First-principles data

RPBE run on near-interface As dangling-bond trap with Al, Ga and In back bonds (one of each) for Al2O3 on As-terminated In0.5Ga0.5As(001), 1.0 Å into the In0.5Ga0.5As from interface 2, the lower As-terminated (001) face of In0.5Ga0.5As against Al2O3, total charge 0, reaction: As• + H2O → As-OH + H (remark: one path at one site in one model; the released atom ends up bonded, not free; an end point may not be fully relaxed; the path dips below its start; not checked against measurements) finished: ΔE = E_final − E_initial = 0.93 eV
HSE06 hybrid DFT run on Si₂Ge≡Ge• centre near the SiO2/relaxed Si0.75Ge0.25(001) interface, 0.9 Å into the Si0.75Ge0.25 from interface 1, total charge 0, reaction: Ge• + HCl → Ge-Cl + H (remark: one path at one site in one model; the released atom ends up bonded, not free; an end point may not be fully relaxed; the path dips below its start; the path dips below its end; the products have a lower arrangement; not checked against measurements) finished: ΔE = E_final − E_initial = -0.20 eV
HSE06 hybrid DFT run on O3≡Si• dangling bond near the SiO2/Si(110) interface, 4.3 Å into the amorphous SiO2 from interface 2, total charge 0, reaction: Si-H + H′2 → Si-H′ + HH′ (remark: one path at one site in one model; this method missed its lab check) finished: ΔE = E_final − E_initial = -0.10 eV
RPBE run on an O vacancy near the interface of HfO2/SiO2 on Si0.75Ge0.25(001) strained to Si, 0.3 Å into the Si0.75Ge0.25 from interface 1, the upper (001) face of Si0.75Ge0.25 against SiO2, total charge 0, reaction: Si-Si + H2S → Si-SH + H-Si (remark: one path at one site in one model; an end point may not be fully relaxed; the path dips below its end; not checked against measurements) finished: ΔE = E_final − E_initial = 1.60 eV